Simulation summary

At the DFT (r2SCAN) level, Co2HfGa (space group Fm-3m) shows a shear modulus of 96 GPa and a Young's modulus of 241 GPa.

At the PBEsol+DMFT at 600 K with a fixed double counting, paramagnetic level, La2Ni4GeP3 (space group P4mm) shows a paramagnet's gap by DMFT of 0.0 eV, a mass enhancement by DMFT of 1.20, an electronic heat capacity coefficient γ by DMFT, per formula unit of 11.6 mJ/(mol K²), an instantaneous local moment by DMFT of 0.991 μB and a lasting local moment by DMFT of 0.05 μB.

At the AFQMC on the volume (with the RPA's size correction) level, MgSn2O5 (space group Cmcm) shows a bulk modulus by AFQMC of 152.5 GPa, a volume by AFQMC of 12.90 Å³ per atom and a correction by AFQMC to the volume of -0.6 %.

At the hybrid DFT (HSE06) level, Cr2SiO4 (space group Fddd) shows a theoretical band gap of 3.94 eV.